Computed values

When Cl8Mg3Ni (space group R-3m) is calculated with r2SCAN+U+rVV10 shifted to the HSE06 gap, the index of refraction at 589 nm for light polarized perpendicular to the c-axis is 1.78 and the n (E ∥ c, λ = 589 nm) is 1.74. When Au2LaY (space group P4/mmm) is calculated with r2SCAN, the average Bader charge of La is 1.50 e, the average Bader charge of Y is 1.72 e and the average Bader charge of Au is -1.61 e. We ran HSE06 on AcKS4Sn (space group P21/m) and found that its computed smallest direct band-gap energy Eg,dir is 3.30 eV, its computed band-gap energy (incl. SOC) is 3.22 eV and its computed minimum vertical band gap in the presence of SOC is 3.29 eV. When Ag4Ca3Si2 (space group C2/m) is calculated with r2SCAN, the ħω_p is 3.31 eV, the root-mean-square Fermi velocity is 4.24 ×10⁵ m/s, the ρλ is 20.9 ×10⁻¹⁶ Ω m², the smallest principal plasma frequency is 2.20 eV, the maximum plasma frequency is 3.81 eV and the product of resistivity and electron mean free path along the most favourable axis is 16.7 ×10⁻¹⁶ Ω m².